First-principles data

At the r²SCAN+rVV10 level, Ta2VCo3 (R-3m) shows a theoretical band gap of 0.00 eV. According to r²SCAN+D3(BJ), KY₂NbO₆ (C2/m) has a theoretical band gap of 4.23 eV. According to DFT-HSE06, Ba₆SrMg₂Ca₃ (Imm2) has a theoretical band gap of 0.00 eV. At the DFT-PBEsol level, Sr₂Cr₃As₂O₂ (I4̄m2) (ε_biax = -1% in the (001) plane) shows a theoretical band gap of 0.00 eV. At the DFT-PBEsol level, CsNaCl₂ (P4/nmm) shows a theoretical band gap of 4.72 eV. According to DFT-HSE06, MgAg₂SnSe₄ (P4̄2m) (+1.5% [001] uniaxial strain) has a theoretical band gap of 0.98 eV. At the DFT-HSE06 level, orthorhombic LaYO3 (Pnma) (-1.2% biaxial strain in the (001) plane) shows a theoretical band gap of 6.29 eV. At the HSEsol+SOC level, K₂Sr₂AsP (P4̄m2) (at the lattice parameters of K₂Ba₂AsP) shows a theoretical band gap of 1.42 eV. At the DFT-HSE06 level, VMo₅Ge₂ (P4̄m2) shows a theoretical band gap of 0.00 eV. According to RS-DDH+SOC, Sn₃SeS₅ (P3m1) (ε_biax = -0.75% in the (0001) plane) has a theoretical band gap of 1.46 eV. At the HISS level, SrAuAs (Cmcm) shows a theoretical band gap of 0.82 eV. At the M06 level, ScInAl₂N₄ (P2/m) (under biaxial strain of +2% in the (001) plane, other dimensions fixed) shows a theoretical band gap of 3.64 eV. At the DFT-HSE06 level, SiSn (Imm2) (at 1 GPa) shows a theoretical band gap of 0.42 eV. According to HISS, L12 Au₃Cu (ε_biax = +2% in the (110) plane) has a theoretical band gap of 0.00 eV. In experiments on unstrained Au3Cu (ordered L1_2, Pm-3m), the band gap is 0 eV (metallic, no gap). According to DFT-r2SCAN, insizwaite (platinum dibismuthide) has a theoretical band gap of 0.00 eV. Experiment gives it a band gap of 0 eV (β, a metal, no gap). At the vdW-DF3-opt2 level, CuMo5 (Cmmm) (on the lattice of TiMo5) shows a theoretical band gap of 0.00 eV.